{"formula": "RuZrTe", "sg": "F-43m", "xc": "DFT-PBEsol", "remark": "doubtful", "static dielectric constant ε0": 27.0}
{"formula": "MoTaGe2Si2", "sg": "C2/m", "xc": "LDA (VWN)", "DOS within ~0.2 eV of EF [states/eV per atom]": 0.286}
{"formula": "WV3Si2", "sg": "Fmm2", "xc": "DFT (r2SCAN)", "formation energy per atom [eV atom⁻¹]": -0.41}
{"formula": "Ni4CdSb", "sg": "C2/m", "xc": "SOGGA", "V/N [Å³/atom]": 13.1}